Simulation summary

hcp Co [P63/mmc], (0001) surface, 10.1 Å film by PBE -> D(E) averaged from about 0.2 eV below to about 0.2 eV above E$_F$ 0.992 states/eV per atom, degree of spin polarisation around E$_F$ -69.25 %, maximum site-projected spin moment 1.750 μ_B
HfTaNbC3 [I4mm] by PBE -> formation enthalpy -0.76 eV per atom
ZrHfSeS$_3$, nanosheet by TPSS -> E$_{vac}$ − E$_{VBM}$ 6.23 eV
rhombohedral ordered In$_{0.5}$Ga$_{0.5}$Se [R3m, no. 160], nanosheet, 3 layers thick by HSE06@PBE (remark: doubtful) -> electron affinity χ 4.17 eV